DFT results

Calculations on an O atom (bonded to 2 Ga and 1 Zn; 2.32 Å from the defect) at interstitial H (charge -1; as a hydroxyl; nearest metals Ga at 2.3 Å, Zn at 2.4 Å, Ga at 2.6 Å, Ga at 2.7 Å and Zn at 2.8 Å) in amorphous Ga-Zn-O with Ga:Zn = 1:2 with LAK on r2SCAN geometries (remark: such values missed their lab check; a learned potential made the glass; it may ionize in a larger cell; metals trap two of the electrons, and in HSE06 such forms are almost never as stable as charge +1) yield an oxygen-17 quadrupolar coupling C_Q of 3.88 MHz.
Calculations on the F-43m InP host with zirconium incorporated at 3.12% of the indium lattice positions (6.1×10²⁰ cm⁻³) (q = 0 dopants in a periodic supercell, undoped-host r2SCAN+rVV10 lattice parameters, -42m site symmetry, scalar-relativistic) with TASK on r2SCAN geometries (remark: not checked against measurements; another form is close in energy, and other methods may prefer it) yield a calculated mean energy of the in-gap dopant band (majority spin, VBM = 0) of 1.52 eV, a calculated E_bottom(in-gap impurity band, majority spin) − EV of 1.46 eV, a calculated energy from the top of the valence band to the top of the majority-spin impurity band within the bandgap of 1.57 eV, a majority-spin in-gap impurity band (IB) filling factor of 100 %, a degree of localisation on Zr of the majority-spin impurity band in the gap of 66 % and a weight of the majority-spin in-gap impurity band on the neighbors of Zr of 6 %.
With RPBE//rev-vdW-DF2, we obtain for the reaction Co(acac)2* → Co(CH3C(O)CHC(CH2)O)(acac)* + H* on Co/Si-terminated CoSi(100) precovered with 20.5 Co per nm² (1.56 nm² cell, acac: acetylacetonate) (remark: may include the slab's own magnetism) an ETS − EIS, with the adsorbed reactant as initial state of 0.81 eV, an energy of the activated complex relative to the reactant in the gas phase of 0.64 eV and a difference in gas-referenced transition-state energy between the covered and clean surfaces (covered − clean) of 0.01 eV.
Calculations on the etch step (*O)2SiF2 + Cl2(g) → (*O)SiClF2 + *OCl (Cl2 breaking the Si-O back bond; once the site has reacted with 1 HF) on amorphous SiO2 with 4.1 F per nm² (at a site where one Si atom starts bonded to F at 1.56, F at 1.57, O at 1.60, O at 1.60 Å, 1.45 nm² cell) with r2SCAN+rVV10 (remark: this method missed its lab check on barriers; a lower path may exist; one patch of a glass that a learned potential made; one site of one small amorphous model; the surface is metastable, as it has a lower form) yield a forward activation barrier starting from the adsorbed reactant of 3.15 eV, a transition-state energy vs. reactants at infinite separation of 2.84 eV, a reverse barrier of 1.62 eV and an overall barrier (largest rise from any state to a later one) of 3.15 eV.
With RPBE//r2SCAN+rVV10, we obtain for the removal of one surface atom as GeH2(g) on (2×1) Ge(100) with H on every dimer atom, one each, plus 0.8 adsorbed HF per nm² (surface unit cell of 1.28 nm²) (remark: not checked against measurements; a rebuilt layer, which a real surface needn't reach; an upper bound) a lowest removal energy found among the sites, with any ligands supplied by the surface of 2.65 eV.
Calculations on a Ga atom (bonded to 5 O; 2.45 Å from the defect) at interstitial H (charge +1; as a hydroxyl; nearest metals Ga at 2.4 Å, Ga at 2.4 Å, Ga at 2.5 Å, Ga at 2.5 Å and Ga at 2.6 Å) in amorphous Ga2O3 with LAK on r2SCAN geometries (remark: such values missed their lab check; a learned potential made the glass; the sign means little, as η is near 1) yield a C_Q (e²qQ/h) of ⁷¹Ga of 29.1 MHz.
Calculations on the reaction of HF with Ga(OH)2(H2O)–PH2 (model compound for GaP) that cleaves the Ga–P linkage in aqueous solution (3 additional explicit water molecules, 1 M etchant, direct pathway without adduct formation) with ωB97M-V/SMD//B3LYP-D4 (remark: this method missed its lab check; the metal has fewer neighbors than in many solids, so may react far more easily than its film; the metal may hold too few waters; ωB97M-V's barriers on metals are below measured ones) yield a Gibbs energy of activation at 25 °C taken as the largest increase from the reactants or any preceding minimum on or off the reaction path of 75.3 kJ/mol and a per-bond log10 TST rate (rate in s⁻¹) for 1 M etchant at T = 25 °C of -0.4.
Calculations on oxygen vacancy with 2 incorporated hydrogen atoms near the interface of amorphous Hf0.5Zr0.5O2 on amorphous SiO2 (z = 1.2 Å into amorphous Hf0.5Zr0.5O2, with z = 0 at interface 1) with DFT (r2SCAN) (remark: one site in one model; a nearby site is lower; a lower state of another sort isn't counted; a lower structure may be missing; the passivant doesn't stay bonded at the defect; its depth differs with its charge; not checked against measurements) yield an Eb relative to 2 free H atoms (positive if bound), EF at the VBM of a-Hf0.5Zr0.5O2 of 8.61 eV.
With r2SCAN ΔSCF on r2SCAN+rVV10 geometries, we obtain for a Cl atom (bonded to 3 Cu of the surface; one of 2 alike) of the adsorbed product of the step SiH2Cl* → SiH2* + Cl* (earlier: SiH2Cl2 dissociates at its bond to Cl) on pristine Cu(111) (adsorbed at a surface density of 1.14 × 10¹⁴ per cm²) (remark: its lab check passed, but had no case like this; the product may have lower forms) a BE(Cl 2p3/2) relative to the Fermi edge with single-line experimental calibration of 198.24 eV.
Calculations on the Au_Al defect in sapphire (alumina) (spin-polarized, total moment 1 μB at charge state -1 and 0 μB at charge state -2) with DD-r2SCAN yield a total mass-weighted distortion ΔQ (-1/-2) of 6.20 amu^½ Å and a max. atomic displacement, -1/-2 of 0.42 Å.
Calculations on Ca on Al's site next to a vacancy of N in wurtzite AlN in P63mc (charge -1, spin 1/2, about C1 symmetry, nucleus: N with 4 Al at 1.91 to 1.92 Å and 1 Ca at 2.95 Å, 1.92 Å from the atom with the most spin) with PBEsol on HSE06 geometries yield an isotropic hyperfine parameter A_iso of ¹⁴N of 22.6 MHz, a dipolar hyperfine coupling T of ¹⁴N (A∥ = A_iso + 2T) of 1.91 MHz, a quadrupolar coupling constant CQ for nitrogen-14 of 0.17 MHz and a Voronoi atomic spin population ρ of 0.047 electrons.
Calculations on an MFM capacitor at V = 0 (film: Pca21 ZrO2 (001), both electrodes: Mo (110)) (8 cation planes thick, bcc Mo strained to fit the film, abrupt single-domain model, polarization counted from cubic fluorite, with 1/2 O added and 1/2 H added for each outermost cation at its top interface, polarized toward the top interface, planes counted from the interface that the polarization points away from) with r2SCAN+rVV10 (remark: not checked against measurements) yield a DOS at the Fermi level in cation layer 7 of 0.0044 per eV per cation and a DOS at the Fermi level in cation layer 8 of 0.064 per eV per cation.
With PBEsol on r2SCAN geometries, we obtain for vacancy-mediated Ca diffusion in titanium silicon carbide in No. 194 (Si-site substitutional–vacancy pair, vacancy also on the Si site) (remark: not checked against measurements) an impurity–vacancy binding energy (positive if attractive) of -0.08 eV.
With r2SCAN + T-matrix and Boltzmann transport, we obtain for the Cr_Al defect in zincblende aluminum phosphide in No. 216 (q = +1, 2 unpaired spins, without phonon-carrier scattering) (remark: this method missed its lab check on dopants that give free carriers; the defect's scattering is probably a little low; leaves out scattering by the defect's spin or reorientation) a defect concentration for a 10% reduction in lattice thermal conductivity at 300 K of 1.5e+19 cm⁻³ and a defect concentration for a 50% reduction in lattice thermal conductivity at 300 K of 2.1e+20 cm⁻³.
Calculations on the etch step (*N)2(*NH)ZrF + HF(g) + H2O(g) → (*N)2ZrF2···*NH2 + H2O(g) (HF adding across the Zr-N back bond (to *NH), with H2O as the proton's relay; Zr in place of the reacting Si atom; the site also has a dative bond to *NH) on β-Si3N4(0001) with a mixed termination of 6.0 NH2 nm⁻² and 6.0 NH nm⁻² (1.50 nm² supercell) with r2SCAN+rVV10 (remark: not checked against measurements; a proton is already shared or passed in the adsorbed state) yield a ΔE_ads of the co-adsorbed reactant pair (negative if favorable) of -1.50 eV.
With PBEsol ΔSCF on r2SCAN+rVV10 geometries, we obtain for a Br atom (bonded to 2 Zr of the surface) of reacted SiBr4 (split into Br3Si (on O and Zr) and Br (on Zr)) on bare monoclinic ZrO2(-111) (coverage 0.75 per nm²) (remark: not checked against measurements; other products may be lower) a Br 3d5/2 binding energy shift relative to Br bonded to Si in gas-phase SiBr4 of -3.04 eV.
Calculations on the reaction Ca-O + H2 → Ca-H + H-O of one molecule with one Ca-O bond in a-CaMgSi2O6 (at the bond with the lowest-energy activated complex found) with rev-vdW-DF2 on r2SCAN+rVV10 geometries (remark: barely checked against measurements; a learned potential made the glass; probably about 0.2 eV too low, to judge by coupled cluster on molecules; the search is unsure in glasses with a metal; the attacked bond doesn't fully break) yield an Ea (from the molecule's lowest state next to the bond) of 0.94 eV.
With DFT (r2SCAN), we obtain for a Ga atom (with a share of the trapped electrons; neighbours O at 1.86, 2.02 and 2.02 Å; nearest metal In at 2.64 Å; 4.79 Å from the defect) at interstitial H (charge -1; as a hydroxyl; nearest metals Ga at 2.4 Å, Ga at 2.5 Å, Ga at 2.8 Å, In at 2.9 Å and In at 3.2 Å) in amorphous In-Ga oxide (In:Ga = 1:2) (remark: a learned potential made the glass; metals trap two of the electrons, and in HSE06 such forms are almost never as stable as charge +1; includes a lasting rearrangement of the glass) a change in atomic-sphere s occupancy Δns (same atom, with the defect minus without) of 0.13.
Calculations on the Ba_Hf defect in monoclinic hafnium oxide in No. 14 with DD-RSH-CAM (remark: a charge may not be stable; a further charge may be stable) yield a highest stable defect charge state of 3 e.
Calculations on Hf0.5Zr0.5O2:La (Pca2₁, 12.5% cation-site substitution, 3.12% of O sites vacant for charge balance) (uniform cation-plane-crossing switching path through Pbcm (oxygen crosses), (001) film, ε_biax = 0%, one quasirandom Hf14Zr14La4O62 cell) with DFT (LDA) (remark: not checked against measurements; includes an atom's hop to another site) yield a polarization switching barrier of 180.0 meV per formula unit, an energy of the switched state relative to the initial state, with the dopant sites unchanged of 55.9 meV per formula unit and a c-axis spontaneous polarization, half the polarization change on switching of 76.2 μC/cm2.
Calculations on interstitial H at the Ga core of the Frank partial of vacancy type in GaAs in F-43m (Burgers vector 1/3⟨111⟩, line along ⟨110⟩, fault plane (111), lowest core structure found, one defect per 16.0 Å of line) with HSE06 on r2SCAN geometries (remark: not checked against measurements) yield a lowest-formation-energy charge state in the dislocation core, EF at midgap of 1 e, a most stable charge state in the bulk with the Fermi level at mid-gap of 1 e and an ε(+1/-1) − E_VBM in the bulk of 0.92 eV.
Calculations on the Re_Al defect in ordered Ga0.125Al0.875N in No. 8 (ordered alloy, Wyckoff position 4b, coordinated by 4 N at an average distance of 1.89 Å) with DD-RSH-CAM yield a 300 K emission peak width (FWHM) for capture of a CBM electron by the +2 charge state of 0.61 eV.
With PBE0-D3(BJ)/SMD//B3LYP-D4, we obtain for Si nitride Si-N scission by H3PO4 (Si(NH2)2(OH)-NHSiH3 cluster, aqueous phase) (2 added explicit waters, c(etchant) = 1 mol/L, along the associative path) (remark: this method missed its lab check) a ΔG(INT3, adduct) vs. separated reactants at 25 °C of -59.4 kJ/mol, a ΔG_TS4 relative to the sum of the isolated reactants (Si-N scission, T = 25 °C) of -36.6 kJ/mol and a Gibbs free energy of the product complex relative to the separated reactants at 25 °C of -58.0 kJ/mol.
With r2SCAN on HSE06 geometries, we obtain for Si on Hf's site next to Ti on Hf's site in HfSiO4 in I41/amd (charge +1, spin 1/2, about C1 symmetry, nucleus: Si with 5 O at 1.72 to 1.85 Å and 1 Si at 2.53 Å, part of the defect, 3.05 Å from the atom with the most spin) a Voronoi atomic spin population ρ of -0.002 electrons.